Relaxed structures from a DFT study of interstitial O near the interface of amorphous HfO2 on amorphous Al2O3

They can include metastable forms and reference structures, such as a clean host or a free molecule. Learned potentials proposed many of the starting structures, and made any amorphous part.

A periodic cell (Al52Hf40O159, charge -1, net moment 1 μB), relaxed in r2SCAN:
251
Lattice="11 0 0 0 11 0 0 0 23.3476" pbc="T T T"
Al 7.785 5.755 0.01
Al 3.326 7.191 0.044
O 0.765 4.542 0.151
Hf 0.056 6.585 0.262
Hf 1.195 9.533 0.359
O 2.414 0.196 0.532
Hf 4.71 2.315 0.453
O 9.672 3.093 0.515
O 3.777 5.48 0.546
O 7.13 7.29 0.615
Hf 8.187 1.827 0.84
Hf 4.516 10.024 0.989
O 10.076 8.269 1.146
Hf 8.073 8.986 1.083
O 1.762 7.637 1.184
O 4.441 7.848 1.357
O 8.668 10.986 1.462
O 7.462 5.024 1.621
O 1.004 1.979 1.681
O 6.355 9.921 1.692
Hf 5.37 5.853 1.891
O 4.396 1.148 1.999
O 5.069 3.772 1.977
O 10.189 5.674 2.011
Hf 0.076 3.809 2.153
O 0.848 9.929 2.345
O 7.039 1.726 2.613
O 3.391 9.938 2.65
Hf 2.352 0.753 2.757
O 1.643 4.447 3.064
Hf 2.897 8.003 3.108
Hf 10.649 8.406 3.154
O 8.406 9.033 3.164
O 3.906 6.282 3.349
Hf 8.429 5.297 3.37
O 9.548 3.513 3.507
Hf 7.341 10.861 3.465
O 6.59 6.503 3.558
Hf 5.319 2.632 3.674
O 1.147 7.252 3.711
O 3.508 1.833 4.143
O 9.425 6.987 4.179
O 5.772 9.588 4.162
O 7.092 3.958 4.313
O 9.052 0.681 4.364
O 1.287 0.879 4.45
O 4.541 4.229 4.644
Hf 2.635 5.122 4.638
Hf 7.549 7.976 4.828
Hf 8.422 2.536 5.027
O 3.166 8.477 5.021
O 10.699 9.216 4.97
O 6.484 1.542 5.144
O 7.322 9.993 5.44
Hf 10.753 0.155 5.451
O 1.918 3.483 5.576
Hf 5.732 5.605 5.625
O 7.774 5.992 5.722
O 10.037 4.99 6.037
O 1.332 6 6.036
O 5.863 7.655 5.982
Hf 4.615 9.27 6.021
O 4.201 0.252 6.082
Hf 2.649 1.612 6.111
Hf 10.517 7.127 6.084
O 10.295 2.106 6.203
O 3.833 5.917 6.442
O 8.752 8.287 6.451
O 1.418 0.015 6.816
O 8.074 3.122 6.917
O 4.343 2.796 7.008
Hf 0.614 4.095 6.998
Hf 5.67 1.22 7.208
O 0.902 8.203 7.271
O 9.873 10.625 7.352
O 6.271 5 7.494
Hf 8.431 5.051 7.474
Hf 7.892 9.8 7.463
Hf 2.525 6.947 7.634
O 7.699 0.797 7.657
O 5.823 10.11 7.746
O 1.597 2.405 7.838
O 3.661 8.68 7.85
O 9.818 6.649 7.931
Hf 9.405 1.767 8.095
Hf 0.62 9.929 8.318
O 10.053 3.787 8.417
O 1.553 5.273 8.369
Hf 4.879 4.029 8.614
O 3.86 0.783 8.668
O 5.99 2.362 8.939
O 4.125 5.895 9.305
O 8.341 9.138 9.299
O 10.961 0.787 9.359
Hf 4.281 9.912 9.405
O 8.313 5.45 9.534
Hf 2.214 1.641 9.603
O 3.186 3.495 9.685
O 2.098 10.324 9.722
Hf 9.409 7.306 9.824
O 2.159 7.28 9.894
O 10.954 8.683 9.883
O 8.856 2.181 10.008
O 5.781 8.439 10.027
Hf 2.18 5.219 10.271
O 5.839 10.931 10.449
Hf 9.559 4.056 10.514
O 0.763 3.803 10.557
O 5.601 3.983 10.802
Hf 5.59 1.883 10.877
Hf 4.544 7.115 10.87
O 10.488 6.044 11.012
Hf 7.264 9.581 11.016
O 3.708 1.489 11.248
O 3.602 8.917 11.209
Hf 10.188 0.841 11.284
Hf 1.493 8.861 11.294
O 8.376 7.851 11.492
O 1.275 1.454 11.576
O 8.252 0.254 11.755
O 3.19 5.952 12.004
O 6.133 6.483 12.036
O 10.153 2.693 12.121
O 8.24 4.431 12.059
Al 6.508 4.739 12.06
O 10.981 10.108 12.091
Al 0.855 3.182 12.22
Al 2.732 1.214 12.725
O 6.476 2.076 12.694
Al 10.722 6.274 12.762
O 1.097 7.448 12.819
Al 7.478 7.331 12.964
O 6.828 9.089 12.976
O 0.617 4.775 13.109
O 2.123 10.477 13.223
Al 8.122 1.318 13.315
O 2.229 2.917 13.355
O 4.248 0.653 13.648
O 9.054 6.337 13.576
Al 2.712 6.623 13.612
O 9.817 0.716 13.688
O 6.569 4.58 13.859
Al 0.337 10.66 13.86
Al 8.36 4.533 13.972
O 3.523 8.202 13.997
Al 5.63 1.548 14.19
O 8.625 2.798 14.299
Al 3.569 10.028 14.255
O 7.02 0.467 14.523
O 4.356 5.866 14.482
Al 6.826 9.7 14.643
Al 1.51 4.095 14.67
O 6.738 7.304 14.734
O 0.861 1.202 14.885
Al 10.217 2.109 14.908
Al 4.88 7.532 15.01
Al 5.37 4.61 15.128
O 1.933 5.849 15.069
O 10.826 9.629 15.209
O 5.171 9.502 15.288
O 5.22 2.798 15.395
O 10.829 3.803 15.353
O 8.223 9.172 15.601
O 8.417 5.195 15.794
O 3.069 10.82 15.778
Al 8.204 7.292 15.868
Al 2.189 1.354 16.033
O 2.402 3.21 15.983
O 9.976 7.073 16.209
O 9.654 1.21 16.326
Al 9.317 10.412 16.34
Al 10.245 5.18 16.435
Al 0.051 8.451 16.505
O 4.295 7.351 16.678
Al 2.278 6.266 16.805
O 5.845 4.895 16.876
Al 4.341 10.309 16.995
Al 5.506 2.401 17.165
O 1.621 7.927 17.155
O 5.301 0.728 17.347
Al 7.629 4.665 17.327
O 7.248 2.853 17.362
O 0.727 5.509 17.354
O 7.358 7.176 17.471
Al 8.517 1.657 17.562
O 10.341 9.698 17.631
O 8.007 10.981 17.593
O 2.487 1.562 17.743
Al 2.537 3.401 17.778
Al 5.613 7.628 17.801
O 9.59 4.384 17.938
O 3.194 5.184 17.895
O 5.522 9.343 18.021
O 2.956 10.081 18.197
O 4.412 3.176 18.415
Al 4.905 4.992 18.456
Al 2.119 8.667 18.689
Al 6.861 10.273 18.687
O 1.17 3.555 18.953
Al 0.161 5.062 19.034
O 9.138 2.062 19.132
O 7.619 5.14 19.063
Al 2.692 0.522 19.247
O 5.32 6.599 19.169
Al 10.693 10.389 19.234
Al 8.014 6.992 19.256
O 9.738 6.891 19.495
O 7.662 8.887 19.49
O 0.861 0.647 19.551
Al 8.823 3.854 19.584
O 0.679 9 19.673
O 1.128 6.269 19.969
O 3.065 7.941 19.953
O 6.707 0.455 20.08
Al 1.007 2.319 20.205
O 2.76 2.011 20.287
O 5.359 4.461 20.271
Al 3.985 3.235 20.398
O 9.456 10.802 20.394
Al 8.27 1.296 20.535
O 10.266 4.251 20.549
Al 0.008 7.568 20.46
O 3.786 10.664 20.528
Al 2.7 6.336 20.795
O 7.843 3.059 20.856
Al 5.737 6.112 20.985
O 7.273 7.007 20.981
O 2.992 4.557 21.132
Al 5.286 0.337 21.249
Al 7.264 8.744 21.203
Al 3.993 8.912 21.15
O 5.087 2.271 21.414
O 5.679 9.406 21.522
Al 6.404 3.508 21.662
O 4.342 6.993 21.723
O 0.492 2.445 21.914
Al 9.547 10.654 22.146
O 0.073 8.1 22.165
O 8.474 1.033 22.312
Al 10.378 3.9 22.363
O 6.42 5.122 22.408
O 1.961 6.382 22.443
O 8.406 9.323 22.421
O 9.448 5.565 22.733
O 3.139 8.994 22.791
Al 2.524 4.599 22.915
O 0.094 10.979 22.872
O 5.128 0.424 23.017
O 2.845 2.834 23.236
Al 1.359 1.588 23.29
O 6.64 2.738 23.313

A periodic cell (Al52Hf40O159, charge -1, net moment 1 μB), relaxed in r2SCAN:
251
Lattice="11 0 0 0 11 0 0 0 23.3476" pbc="T T T"
O 6.63 2.664 0.006
O 0.722 4.501 0.128
Al 3.347 7.154 0.144
Hf 10.987 6.543 0.226
Hf 1.2 9.546 0.319
Hf 4.688 2.228 0.432
O 2.44 0.193 0.47
O 9.643 3.001 0.523
O 7.002 7.205 0.649
O 3.769 5.465 0.655
Hf 8.172 1.706 0.862
Hf 4.465 10.018 1.022
O 8.894 10.809 0.99
O 1.422 7.667 1.202
Hf 8.031 8.922 1.181
O 9.853 7.995 1.325
O 4.438 7.811 1.493
O 0.958 1.895 1.608
O 7.534 4.956 1.615
O 6.319 9.989 1.734
O 5.107 3.681 1.949
Hf 5.517 5.795 1.852
O 4.389 1.032 1.998
Hf 0.073 3.695 2.111
O 10.263 5.562 2.074
O 0.611 9.99 2.196
O 3.082 9.808 2.528
Hf 2.253 0.688 2.703
O 7.131 1.528 2.702
O 1.724 4.333 2.931
Hf 0.157 8.126 2.994
O 8.086 9.1 3.281
Hf 8.554 5.268 3.373
O 9.562 3.393 3.504
O 6.796 6.484 3.487
Hf 5.287 2.559 3.644
O 4.337 6.216 3.587
O 1.818 7.155 3.627
Hf 3.616 8.126 3.571
Hf 6.893 10.691 3.729
O 3.478 1.677 4.114
O 9.636 7.017 4.111
O 5.135 9.477 4.107
O 7.06 3.887 4.28
O 1.183 0.838 4.379
Hf 2.642 5.125 4.448
O 8.861 0.391 4.526
O 4.493 4.073 4.615
O 0.066 9.033 4.819
Hf 8.41 2.359 4.939
Hf 7.679 7.887 4.876
O 6.376 1.429 5.16
Hf 5.832 5.48 5.412
Hf 10.72 10.958 5.373
O 1.911 3.496 5.492
O 7.936 5.898 5.578
O 3.342 8.108 5.595
O 6.959 9.793 5.657
O 1.464 6.043 5.921
O 5.943 7.475 5.929
Hf 2.605 1.578 6.024
O 10.282 1.954 6.066
O 10.192 5.055 6.058
Hf 10.626 7.17 6.086
Hf 4.892 9.286 6.232
O 4.15 0.189 6.267
O 8.948 8.453 6.321
O 3.983 5.552 6.628
O 8.193 3.109 6.791
O 1.426 10.977 6.761
O 4.266 2.732 6.896
Hf 0.755 4.172 6.981
Hf 5.64 1.254 7.305
O 0.976 8.206 7.319
O 6.403 4.98 7.351
Hf 8.522 5.02 7.415
Hf 2.737 7.052 7.396
O 9.954 10.612 7.381
Hf 7.992 9.858 7.467
O 7.749 0.837 7.641
O 1.624 2.407 7.809
O 9.748 6.745 7.884
O 5.894 10.156 7.936
Hf 9.51 1.779 7.995
O 3.788 8.701 8.029
Hf 4.725 4.234 8.219
O 1.61 5.447 8.31
Hf 0.744 9.956 8.336
O 10.14 3.796 8.357
O 5.976 2.634 8.803
O 4.037 0.922 8.907
O 4.043 6.077 9.279
O 8.371 9.138 9.296
O 0.041 0.808 9.354
O 8.361 5.44 9.497
O 3.28 3.587 9.578
Hf 4.354 9.963 9.553
Hf 2.203 1.747 9.666
Hf 9.425 7.3 9.815
O 2.173 10.402 9.775
O 8.929 2.187 9.941
O 0.014 8.664 9.918
O 1.936 7.427 9.973
O 5.845 8.485 10.127
Hf 2.192 5.254 10.208
O 0.922 3.704 10.502
Hf 9.558 4.05 10.481
O 5.855 0.018 10.619
Hf 5.43 2.071 10.698
O 5.512 4.107 10.913
Hf 4.709 7.058 10.924
O 10.565 5.991 10.959
Hf 7.321 9.647 11.047
O 3.612 8.795 11.212
Hf 10.199 0.894 11.265
O 3.612 1.656 11.322
Hf 1.497 8.955 11.426
O 8.46 7.879 11.505
O 1.24 1.435 11.643
O 8.293 0.307 11.74
O 3.165 6.031 11.927
O 8.273 4.431 12.043
O 10.18 2.762 12.083
Al 6.545 4.706 12.122
O 6.25 6.481 12.086
O 10.928 10.124 12.105
Al 0.886 3.205 12.224
O 6.421 2.113 12.587
Al 10.748 6.271 12.725
Al 2.693 1.23 12.781
O 1.082 7.477 12.848
Al 7.565 7.357 12.987
O 6.905 9.107 12.991
O 0.678 4.803 13.082
O 2.096 10.428 13.206
Al 8.083 1.368 13.265
O 2.213 2.922 13.402
O 9.105 6.323 13.56
Al 2.71 6.618 13.604
O 4.192 0.644 13.666
O 9.804 0.763 13.666
O 6.615 4.59 13.899
Al 0.284 10.675 13.877
Al 8.401 4.554 13.988
O 3.519 8.195 13.991
Al 5.591 1.585 14.089
O 8.618 2.814 14.274
Al 3.554 10.012 14.273
O 4.366 5.867 14.418
O 6.981 0.512 14.462
Al 6.822 9.75 14.644
Al 1.51 4.093 14.693
O 6.76 7.299 14.736
O 0.849 1.189 14.887
Al 10.193 2.113 14.905
Al 4.895 7.532 14.994
Al 5.366 4.615 15.111
O 1.948 5.843 15.083
O 10.796 9.645 15.243
O 5.188 2.811 15.337
O 10.809 3.822 15.327
O 5.166 9.497 15.267
O 8.198 9.197 15.622
O 8.422 5.202 15.8
O 3.013 10.766 15.793
Al 8.182 7.321 15.907
O 2.369 3.184 16.01
Al 2.162 1.323 16.059
O 9.953 7.093 16.234
O 9.617 1.206 16.317
Al 10.224 5.184 16.449
Al 9.311 10.408 16.377
Al 0.035 8.463 16.547
O 4.298 7.334 16.658
Al 2.253 6.258 16.826
O 5.822 4.878 16.863
Al 4.314 10.294 17.005
Al 5.471 2.397 17.111
O 1.607 7.921 17.187
O 5.248 0.73 17.269
O 7.22 2.829 17.331
Al 7.61 4.632 17.305
O 0.696 5.516 17.377
O 7.33 7.162 17.484
Al 8.48 1.634 17.561
O 7.985 10.957 17.611
O 10.322 9.702 17.683
O 2.446 1.531 17.767
Al 2.526 3.376 17.799
Al 5.587 7.61 17.811
O 9.565 4.339 17.926
O 3.173 5.174 17.904
O 5.512 9.332 18.02
O 2.949 10.054 18.232
O 4.389 3.154 18.393
Al 4.887 4.963 18.458
Al 2.091 8.653 18.733
Al 6.875 10.205 18.714
O 1.15 3.553 18.959
O 7.585 5.097 19.038
O 9.119 2.009 19.129
Al 0.119 5.053 19.059
O 5.294 6.575 19.178
Al 2.652 0.493 19.276
Al 7.987 6.928 19.26
Al 10.632 10.364 19.337
O 9.721 6.815 19.477
O 7.659 8.812 19.506
O 0.824 0.62 19.575
Al 8.788 3.805 19.568
O 0.644 8.965 19.71
O 3.026 7.903 19.999
O 6.667 0.417 20.057
O 1.086 6.226 20.052
Al 0.966 2.303 20.191
O 2.73 1.998 20.294
O 5.326 4.424 20.273
Al 3.953 3.219 20.439
Al 8.253 1.231 20.531
O 10.221 4.205 20.54
Al 10.95 7.536 20.475
O 9.407 10.746 20.522
O 3.723 10.624 20.582
O 7.794 3.022 20.822
Al 2.666 6.311 20.866
Al 5.698 6.059 21.003
O 7.253 6.918 20.996
Al 5.268 0.268 21.236
O 2.977 4.542 21.197
Al 7.247 8.663 21.219
Al 3.973 8.86 21.185
O 5.05 2.235 21.455
O 5.66 9.352 21.464
Al 6.395 3.439 21.698
O 4.331 6.954 21.768
O 0.464 2.432 21.893
O 10.971 8.05 22.179
O 8.351 1.048 22.288
Al 10.331 3.841 22.355
Al 9.406 10.636 22.402
O 6.354 5.053 22.451
O 1.974 6.383 22.536
O 8.331 9.188 22.466
O 9.384 5.472 22.727
O 0.131 10.963 22.76
O 3.166 8.922 22.87
O 5.116 0.34 23.004
Al 2.513 4.579 22.984
Al 1.324 1.521 23.213
O 2.832 2.813 23.262
Al 7.751 5.719 23.34

A periodic cell (Al52Hf40O159, charge -1, net moment 1 μB), relaxed in r2SCAN:
251
Lattice="11 0 0 0 11 0 0 0 23.3476" pbc="T T T"
O 0.748 4.509 0.128
Al 3.353 7.164 0.147
Hf 0.023 6.546 0.217
Hf 1.214 9.525 0.28
Hf 4.715 2.236 0.431
O 2.465 0.171 0.528
O 9.662 3.037 0.514
O 7.034 7.231 0.635
O 3.783 5.474 0.65
Hf 8.204 1.737 0.842
O 8.928 10.835 0.991
Hf 4.485 10.035 1.053
O 1.472 7.663 1.206
Hf 8.056 8.944 1.157
O 9.911 8.061 1.295
O 4.43 7.839 1.5
O 0.959 1.91 1.604
O 7.563 4.971 1.59
O 6.354 10.029 1.713
Hf 5.535 5.789 1.839
O 5.13 3.697 1.945
O 4.425 1.055 2.015
Hf 0.092 3.723 2.112
O 10.304 5.61 2.068
O 0.759 9.968 2.217
Hf 2.248 0.729 2.728
O 7.17 1.576 2.676
O 3.204 9.867 2.722
O 1.741 4.323 2.95
Hf 0.144 8.1 2.997
O 8.109 9.109 3.253
Hf 8.548 5.279 3.364
O 6.796 6.495 3.448
O 9.574 3.422 3.497
Hf 5.282 2.565 3.644
O 4.327 6.186 3.574
O 1.782 7.102 3.636
Hf 3.545 8.036 3.598
Hf 6.988 10.763 3.687
O 5.117 9.516 4.04
O 3.452 1.724 4.111
O 9.624 7.02 4.099
O 7.068 3.913 4.271
O 1.154 0.868 4.375
O 8.859 0.404 4.501
Hf 2.639 5.088 4.506
O 4.497 4.065 4.631
Hf 7.662 7.894 4.838
O 0.058 9.039 4.795
Hf 8.416 2.391 4.943
O 6.379 1.438 5.115
Hf 5.813 5.483 5.432
Hf 10.724 10.965 5.395
O 1.874 3.49 5.504
O 7.906 5.936 5.582
O 3.294 8.125 5.592
O 6.879 9.787 5.57
O 5.874 7.507 5.819
Hf 2.581 1.587 6.047
O 1.453 6.046 5.952
O 10.246 1.958 6.059
O 10.172 5.079 6.06
Hf 10.618 7.184 6.098
O 4.131 0.187 6.196
O 8.915 8.489 6.278
Hf 4.816 9.297 6.266
O 3.959 5.567 6.618
O 1.388 10.982 6.749
O 8.167 3.136 6.782
O 4.248 2.737 6.886
Hf 0.728 4.186 7.008
Hf 5.601 1.257 7.301
O 0.968 8.209 7.329
O 6.386 4.993 7.35
Hf 8.505 5.044 7.423
Hf 7.947 9.867 7.439
O 9.911 10.624 7.375
Hf 2.706 7.028 7.489
O 7.711 0.847 7.582
O 1.593 2.417 7.798
O 9.712 6.787 7.868
O 5.865 10.16 7.895
Hf 9.466 1.79 8.005
O 3.785 8.706 8.036
O 10.115 3.806 8.347
Hf 4.729 4.226 8.264
O 1.592 5.434 8.335
Hf 0.682 9.955 8.363
O 3.948 0.899 8.791
O 5.945 2.603 8.809
O 0.001 0.832 9.337
O 4.112 6.013 9.26
O 8.305 9.16 9.256
O 8.355 5.453 9.478
Hf 2.194 1.753 9.645
O 3.253 3.567 9.588
Hf 4.309 10.016 9.57
O 2.131 10.4 9.748
Hf 9.418 7.342 9.817
O 8.876 2.214 9.922
O 10.956 8.724 9.887
O 2.188 7.352 10.054
O 5.771 8.523 10.12
Hf 2.212 5.292 10.249
O 5.873 0.061 10.515
O 0.858 3.782 10.515
Hf 9.545 4.069 10.482
Hf 5.468 2.088 10.75
O 5.532 4.093 10.89
Hf 4.511 7.175 10.899
O 10.512 6.046 10.979
Hf 7.275 9.655 11.022
Hf 10.194 0.869 11.261
O 3.637 1.584 11.283
O 3.615 9.003 11.316
Hf 1.502 8.898 11.363
O 8.39 7.892 11.47
O 1.242 1.466 11.603
O 8.283 0.301 11.731
O 8.238 4.481 12.028
O 3.201 5.942 12.023
O 10.144 2.742 12.064
Al 6.502 4.813 12.083
O 6.128 6.557 12.055
O 10.944 10.126 12.097
Al 0.849 3.218 12.213
O 6.428 2.088 12.605
Al 10.72 6.29 12.742
Al 2.691 1.232 12.757
O 1.088 7.464 12.845
Al 7.489 7.385 12.958
O 6.873 9.142 12.981
O 0.6 4.792 13.106
O 2.083 10.471 13.229
Al 8.09 1.365 13.266
O 2.192 2.93 13.378
O 9.057 6.368 13.56
Al 2.715 6.611 13.634
O 4.193 0.665 13.669
O 9.805 0.764 13.664
O 6.582 4.622 13.865
Al 0.294 10.677 13.869
Al 8.368 4.57 13.957
O 3.503 8.203 14.017
Al 5.599 1.58 14.112
O 8.617 2.833 14.26
Al 3.54 10.029 14.263
O 6.994 0.515 14.484
O 4.349 5.88 14.49
Al 6.819 9.751 14.647
Al 1.493 4.088 14.687
O 6.736 7.327 14.731
O 0.837 1.203 14.902
Al 10.188 2.121 14.906
Al 4.88 7.549 15.016
Al 5.368 4.623 15.116
O 1.922 5.838 15.088
O 10.796 9.65 15.239
O 5.161 9.516 15.281
O 5.209 2.818 15.352
O 10.811 3.811 15.361
O 8.2 9.196 15.618
O 8.414 5.209 15.79
O 3.02 10.783 15.797
Al 8.187 7.313 15.875
O 2.382 3.193 16.002
Al 2.162 1.333 16.054
O 9.96 7.091 16.226
O 9.605 1.209 16.309
Al 10.228 5.188 16.446
Al 9.313 10.41 16.365
Al 0.037 8.466 16.537
O 4.294 7.361 16.687
Al 2.252 6.26 16.824
O 5.827 4.887 16.873
Al 4.329 10.299 16.992
Al 5.481 2.405 17.124
O 1.607 7.925 17.183
O 5.256 0.739 17.292
Al 7.614 4.651 17.308
O 7.227 2.843 17.35
O 0.698 5.522 17.386
O 7.343 7.163 17.475
Al 8.482 1.639 17.559
O 7.993 10.961 17.617
O 10.325 9.705 17.676
O 2.452 1.544 17.766
Al 2.527 3.387 17.791
Al 5.603 7.621 17.815
O 9.566 4.356 17.929
O 3.177 5.182 17.908
O 5.522 9.341 18.027
O 2.964 10.061 18.228
O 4.394 3.166 18.408
Al 4.891 4.978 18.458
Al 2.109 8.659 18.72
Al 6.88 10.215 18.713
O 1.161 3.559 18.966
O 7.594 5.113 19.047
O 9.134 2.016 19.124
Al 0.128 5.059 19.06
O 5.308 6.585 19.186
Al 2.666 0.499 19.265
Al 8.001 6.94 19.256
Al 10.645 10.371 19.32
O 9.732 6.832 19.491
O 7.665 8.818 19.504
O 0.838 0.624 19.572
Al 8.794 3.812 19.562
O 0.662 8.975 19.7
O 3.035 7.908 19.997
O 6.681 0.418 20.068
O 1.094 6.228 20.061
Al 0.984 2.303 20.19
O 2.744 1.995 20.298
O 5.341 4.432 20.281
Al 3.968 3.219 20.423
Al 8.267 1.24 20.521
O 10.227 4.209 20.54
Al 10.972 7.552 20.471
O 9.429 10.755 20.516
O 3.734 10.626 20.583
O 7.797 3.027 20.811
Al 2.68 6.314 20.859
Al 5.712 6.072 21.001
O 7.271 6.929 21.009
Al 5.276 0.272 21.238
O 2.994 4.543 21.195
Al 7.261 8.676 21.216
Al 3.987 8.864 21.182
O 5.06 2.238 21.455
O 5.674 9.359 21.473
Al 6.399 3.455 21.682
O 4.343 6.967 21.771
O 0.491 2.44 21.898
O 0.024 8.081 22.18
O 8.389 1.07 22.278
Al 10.359 3.852 22.346
Al 9.438 10.657 22.385
O 6.366 5.066 22.455
O 1.99 6.385 22.531
O 8.358 9.212 22.453
O 9.417 5.503 22.72
O 0.164 10.981 22.766
O 3.171 8.937 22.871
O 5.111 0.339 23.01
Al 2.536 4.579 22.978
Al 1.35 1.521 23.221
O 6.648 2.673 23.339
O 2.852 2.808 23.271
Al 7.773 5.745 23.314
